DFT results

When PbCdSn2Te2Se2 [Pmmm] is calculated with hybrid DFT (HSE06) (remark: doubtful: it includes the strain energy of another functional's geometry), the ΔE_mix vs. Pmmm PbCdSn2Se4 and Pmmm PbCdSn2Te4 is 40.85 meV atom⁻¹.